Simulation summary

LAK on r²SCAN geometries run on low-density amorphous InGaZnO₄ (4.75 g/cm³), O atom (bonded to 1 In and 2 Ga; 2.78 Å from the defect) at interstitial H (charge -1; as H on metal; nearest metals Ga at 1.5 Å and In at 3.3 Å) (remark: such values missed their lab check; a learned potential made the glass; usually not the lowest form at this charge) finished: quadrupole coupling C_Q of ¹⁷O = 4.82 MHz